Computed values

- Ga3Bi (P63/mmc), (10-10) surface, 5.7 Å film: DFT-r2SCAN (remark: doubtful: it includes the strain energy of another functional's geometry) γ_surf 0.27 J/m²